With rev-vdW-DF2, we obtain for the reaction CHCHCHCH* → CHCHCHC* + H* on Mo(110) (remark: this method missed its lab check) an activation barrier from the adsorbed reactant of 0.52 eV.